{"compound": "In₂O₃ in the amorphous phase", "system": "In atom (bonded to 6 O; to 5 O without the defect; 3.42 Å from the defect) at an O vacancy holding one H (charge +1; as H on metal; the missing O was bonded to 4 In; nearest metals In at 1.8 Å, In at 2.6 Å, In at 2.6 Å, In at 3.6 Å and In at 3.6 Å)", "method": "HSE06 on r²SCAN geometries", "remark": "such values missed their lab check, which had only other elements; a learned potential made the glass; includes a lasting rearrangement of the glass", "¹¹⁵In NQCC (C_Q) [MHz]": 362}
{"compound": "O interstitial in an amorphous In-Zn mixed oxide (In:Zn = 2:1 by moles of metal)", "system": "electron chemical potential at the CBM, ½O₂ as the reservoir", "method": "HSE06", "remark": "a learned potential made the glass; not checked against measurements, and a related check on crystals missed", "formation energy spread (1σ) over sites at charge 0 [eV]": 0.21, "formation energy spread (1σ) over sites at charge -2 [eV]": 0.22}
{"compound": "oxidative addition RhCl(CO)₂(g) + HI(g) → RhHClI(CO)₂(g)", "method": "ωB97M-V//ωB97X-D3(BJ)", "Eckart tunneling correction factor for the highest transition state at 100 °C": 1, "Eckart tunneling correction factor for the highest transition state at 200 °C": 1, "Eckart tunneling correction factor for the highest transition state at 300 °C": 1, "Eckart tunneling correction factor for the highest transition state at 400 °C": 1}
{"compound": "perovskite LaAlO3", "system": "(110) film at +2% biaxial strain, space group C2/c", "method": "r²SCAN+rVV10", "remark": "not checked against measurements", "computed bandgap [eV]": 4.12}
{"compound": "t-ZrO₂:Ca (P42/nmc) with 3.12% Ca on the cation sublattice and 1.56% charge-compensating V_O on the O sublattice", "system": "ε_xx = ε_yy = +3% referred to the polar phase's (111) plane, this phase's own lowest-energy orientation, one SQS realization, Zr₃₁CaO₆₃", "method": "HSE06 on r²SCAN+rVV10 geometries", "remark": "not checked against measurements; the tetragonal cell is distorted, and is tetragonal only on average", "HOMO offset relative to the polar Pca2_1 film, with levels aligned at the anions [eV]": 0.02, "conduction band minimum relative to that of the polar Pca21 film (aligned at the anions) [eV]": 0.17}
{"compound": "a-SiO₂ with OH coverage of 4.1 nm⁻²", "system": "Si atom (in a molecule with no bond to the surface; bonded to 3 C and Cl) of intact adsorbed SiMe3Cl, surface concentration Γ = 0.69 nm⁻²", "method": "r²SCAN ΔSCF on r²SCAN+rVV10 geometries", "remark": "not checked against measurements; one small patch, and a learned potential made the glass; the surface is metastable, as it has a lower form", "Si 2p3/2 XPS chemical shift vs. Si bonded to 3 C and one Cl in gas-phase TMCS [eV]": -0.14, "initial-state part of the Si 2p3/2 shift (relative to Si bonded to 3 C and Cl in gaseous SiMe3Cl) [eV]": 0.55, "final-state (screening) part of the Si 2p3/2 shift (relative to Si bonded to 3 C and Cl in gaseous SiMe3Cl) [eV]": -0.69}
{"compound": "a-InZnO (In:Zn = 1:1)", "system": "O atom (of a hydroxyl; neighbours In at 2.16 Å (which has 6 O), In at 2.18 Å (5 O); H at 0.986 Å; 0.99 Å from the defect) at interstitial H (charge -1; as a hydroxyl; nearest metals In at 2.6 Å, In at 2.6 Å, Zn at 2.7 Å, In at 2.7 Å and In at 2.9 Å)", "method": "r²SCAN", "remark": "such values missed their lab check; a learned potential made the glass; it may ionize in a larger cell; metals trap two of the electrons, and in HSE06 such forms are almost never as stable as charge +1", "oxygen-17 quadrupolar coupling C_Q [MHz]": 7.03, "EFG tensor asymmetry": 0.47}
{"compound": "self-trapped holes (a peroxide at charge +2) in amorphous In-Zn oxide (In:Zn = 1:3)", "system": "on atoms within a few Å of an O site at the top of the valence band, originally bonded to Zn at 1.90 Å, Zn at 1.92 Å, Zn at 2.01 Å, Zn at 2.06 Å, Fermi level at the conduction band minimum, against the perfect film", "method": "HISS", "remark": "a learned potential made the glass; not checked against measurements, and a related check on crystals missed; one site in one model", "E_f (q = +2) [eV]": 3.90}
{"compound": "bare Co(0001) surface", "system": "tricarbonyl(trimethylenemethane)ruthenium adsorbed on a full inhibitor layer of acetylacetone (enol) (bound by Hacac → C5H7O2* + ½ H2; 2.7 per nm²), 1.47 nm² periodic slab, gas held at 10 Pa", "method": "transition-state theory on r²SCAN+rVV10", "remark": "not checked against measurements; with estimated vibrations", "lg θ_eq for molecular adsorption at 250 °C, with no reactions considered": -9.3}
{"compound": "amorphous mixed oxide of indium, gallium and zinc in the atomic proportions 1:1:2", "system": "hydroxyl's O at interstitial H (charge +1)", "method": "r²SCAN", "remark": "such values missed their lab check; a learned potential made the glass; some sites include a lasting rearrangement of the glass", "¹⁷O C_Q magnitude (mean of the 6 sites with 1 In and 2 Zn neighbors) [MHz]": 5.38}
{"compound": "Mo(PF3)5 adsorbed on Mo(110) precovered with 4.6 N per nm²", "system": "1.75 nm² cell", "method": "RPBE//rev-vdW-DF2", "remark": "the same calculation in rev-vdW-DF2 missed its lab check on clean surfaces; the layer rearranges into a higher form than its reference, and a lower one may exist; an adsorbed state may be short-lived; the search may have missed a lower arrangement of the layer", "formation energy ΔE_f with respect to solid molybdenum and gaseous HF, PH₃ and H₂ [eV]": -5.24}
{"compound": "reaction Co(acac)* → Co(CH3C(O)CHC(CH2)O)* + H* on Co/Si-terminated CoSi(100)", "system": "acac: acetylacetonate", "method": "optB88-vdW//rev-vdW-DF2", "remark": "the same calculation in rev-vdW-DF2 missed its lab check", "activation energy from the adsorbed reactant [eV]": 0.94}